DFT results

Task: estimate the PBE result for the (10$\bar{1}$0) face of palladosilicide (Pd$_2$Si) (5.7 Å slab).
Answer: mean density of states in a window of roughly ±0.2 eV centred on E$_F$ 0.316 states/eV per atom

Q: What does r²SCAN give for a (001) film of Mo (about 8 Å thick, with W for the outermost Mo)?
A: The mean density of states in a window of roughly ±0.2 eV centred on E$_F$ is 1.286 states/eV per atom.